DFT results

In5AlSb6 (P3m1), As substituting for Sb (site 4 of 6), 1 in 18 by DFT-PBEsol -> substitution energy -0.1 eV